compound & case & functional & remark & length of the S-H bond, charge 0 [Å] & harmonic S–H stretching wavenumber in charge state 0 [cm^-1] & S-H stretch wavenumber with anharmonic correction, charge 0 [cm^-1] & S-D stretch frequency in the harmonic approximation, charge state 0 [cm^-1] & anharmonic ν(S-D), q = 0 [cm^-1] \\
\hline
a Si dangling bond (backed by three C) with added SH near the interface of SiO2 on the polar faces of 4H-SiC (model 3) & 0.7 Å into the 4H-SiC from interface 1, the Si face, (0001), of 4H-SiC against SiO2 & DFT-r2SCAN & one site in one model; its depth differs with its charge; this method missed its lab check & 1.343 & 2647 & 2529 & 1901 & 1840 \\